Computed values

rhombohedral AgCTi$_2$ (space group R-3m); r2SCAN; formation enthalpy: -0.5 eV per atom
Mg2Ni3Sb (space group R-3m); r2SCAN; formation enthalpy: -0.2 eV per atom
monoclinic AmCl$_2$Se$_2$ (space group C2/m); r2SCAN+rVV10; formation enthalpy: -1.5 eV per atom
orthorhombic Cu$_4$Ge (space group Imma); r2SCAN; formation enthalpy: 0.1 eV per atom
monoclinic Ge$_4$Ti$_3$Y$_2$ (space group P2$_1$/c); r2SCAN; formation enthalpy: -0.9 eV per atom
tetragonal AsBa$_4$P$_2$ (space group I-42d); r2SCAN+rVV10; formation enthalpy: -1.3 eV per atom
Mg5ZnIn2 (space group P63/mmc); r2SCAN; formation enthalpy: -0.1 eV per atom
cubic Br$_3$Ca$_3$Sb (space group Pm-3m); r2SCAN+rVV10; formation enthalpy: -1.9 eV per atom
trigonal AuBi$_4$Te$_7$ (space group P-3m1); r2SCAN+rVV10; formation enthalpy: -0.2 eV per atom
rhombohedral Al$_2$NiZr (space group R-3m); r2SCAN; formation enthalpy: -0.6 eV per atom
orthorhombic Nb$_4$Zn (space group Fmmm); r2SCAN; formation enthalpy: 0.0 eV per atom
monoclinic BrCl$_6$Os (space group C2/c); r2SCAN+rVV10; formation enthalpy: -0.5 eV per atom
monoclinic Ni$_2$Ti$_5$ (space group C2/c); r2SCAN; formation enthalpy: -0.2 eV per atom
tetragonal ScTc$_3$W$_2$ (space group P4/mmm); r2SCAN; formation enthalpy: -0.2 eV per atom
triclinic Bi$_2$O$_{14}$Sr$_3$V$_3$ (space group P-1); r2SCAN; formation enthalpy: -2.5 eV per atom
trigonal Cl$_9$Li$_2$NpRb$_3$ (space group P-3m1); r2SCAN+rVV10; formation enthalpy: -2.3 eV per atom
orthorhombic C$_{17}$H$_{14}$O$_3$ (space group Cmc2$_1$); r2SCAN+rVV10; formation enthalpy: -0.2 eV per atom
hexagonal Ni$_3$Si$_2$Y (space group P6$_3$/mmc); r2SCAN; formation enthalpy: -0.7 eV per atom
monoclinic LuO$_6$ReSr$_2$ (space group P2$_1$/c); r2SCAN; formation enthalpy: -2.9 eV per atom
monoclinic Au$_2$In$_5$Zr$_4$ (space group P2/m); r2SCAN; formation enthalpy: -0.5 eV per atom
tetragonal BrLaO$_5$Te$_2$ (space group I4/mmm); r2SCAN+rVV10; formation enthalpy: -1.9 eV per atom
MgAl (space group P4/mmm); r2SCAN; formation enthalpy: 0.0 eV per atom
monoclinic InNiSe$_3$Ta (space group P2$_1$/m); r2SCAN; formation enthalpy: -0.6 eV per atom
La5RhZn2 (space group Pbam); r2SCAN; formation enthalpy: -0.4 eV per atom
La2YPt9 (space group R-3m); r2SCAN; formation enthalpy: -1.0 eV per atom
monoclinic As$_2$Sc$_6$Se$_3$Si (space group C2/m); r2SCAN; formation enthalpy: -1.6 eV per atom
rhombohedral Ac$_3$LaNa$_4$Te$_8$ (space group R-3m); r2SCAN+rVV10; formation enthalpy: -1.6 eV per atom
tetragonal Ag$_7$Ca$_2$Zn (space group P-4m2); r2SCAN; formation enthalpy: -0.1 eV per atom
KPb2Br5 (space group P21/c); r2SCAN+rVV10; formation enthalpy: -1.3 eV per atom
monoclinic La$_4$NiPt$_2$ (space group C2/m); r2SCAN; formation enthalpy: -0.8 eV per atom
hexagonal NdPdSn (space group P-62m); r2SCAN; formation enthalpy: -1.0 eV per atom
rhombohedral InSbSn (space group R3m); r2SCAN+rVV10; formation enthalpy: 0.0 eV per atom